Computed values

Q: What does RPBE on r2SCAN geometries give for vacancy-mediated migration of Ga in Hf (hafnium) (P63/mmc) (occupying the Hf lattice site, associated with a missing Hf atom) (remark: not checked against measurements)?
A: The migration barrier (within the (001) plane) is 0.82 eV, the upper bound on the migration barrier (in all three dimensions) is 0.84 eV, the top of the highest hop in which the guest moves (above the lowest guest-vacancy pair) is 0.69 eV and the solute-vacancy binding energy (positive if they attract) is 0.05 eV.

Task: estimate the PBEsol result for substitutional Mn–V_Rh pair diffusion along the Σ3 (111)[1-10] symmetric tilt grain boundary in CsCl-type RhAl (remark: not checked against measurements; a path might leave an antisite behind).
Answer: migration barrier (along [1-10]) 2.16 eV, migration barrier (along [11-2]) 2.16 eV, migration barrier in the easiest direction minus the bulk's -1.42 eV and migration barrier in the easiest direction minus the bulk's, plus the segregation energy -1.42 eV

Task: estimate the PBEsol result for diffusion of the pair of substitutional S and a vacancy on Al sites along the coincidence interface of Al3Sc(111) with N-terminated TiN(111) (coincidence-site match of 1:4 surface cells, θ = 0°, TiN strain -3.4%, -3.4%) (remark: the same calculation in r2SCAN missed its lab check; an idealized interface).
Answer: migration barrier (along [10-1]) 1.40 eV, migration barrier (along [-12-1]) 1.40 eV, migration barrier in the easiest direction minus the bulk's 0.05 eV and migration barrier in the easiest direction minus the bulk's, plus the segregation energy -0.49 eV

Task: estimate the PBEsol result for vacancy-assisted diffusion of substitutional Na on Be sites in wurtzite beryllium oxide (P63mc) (path: the lowest for long-range travel within one plane, charge -3) (remark: the pair may not be bound; not checked against measurements).
Answer: migration barrier 1.85 eV, migration volume (positive if pressure raises the barrier) 1.9 Å³, slope of the migration barrier with tensile biaxial strain in the (001) plane -89 meV/%, slope of the migration barrier with tensile strain under uniaxial stress along [100] (minimum over orientations) -81 meV/% and slope of the migration barrier with tensile strain under uniaxial stress along [100] (maximum over orientations) 5 meV/%